First-principles data

When LiAg2F6 (Pc) is calculated with r²SCAN, the E_form is -1.7 eV atom⁻¹.
We ran r²SCAN on MnFePd₃ (I4₁/amd) and found that its E_form is -0.3 eV atom⁻¹.
We ran r2SCAN+rVV10 on Tl₃GaF₆ (C2/m) and found that its E_form is -2.4 eV atom⁻¹.
We ran PBEsol on NaNbO₂ (P6₃/mmc) and found that its E_form is -2.3 eV atom⁻¹.
When Sr₄SiI₄ (C2/m) is calculated with r2SCAN+rVV10, the E_form is -1.5 eV atom⁻¹.
When SOF₂ (P2₁2₁2₁) is calculated with r2SCAN+D4, the E_form is -1.6 eV atom⁻¹.
We ran r2SCAN+U on NiCrF5 (C2/c) and found that its E_form is -2.6 eV atom⁻¹.
When Ni₅Al₃Si₂ (R-3m) is calculated with PBE, the E_form is -0.6 eV atom⁻¹.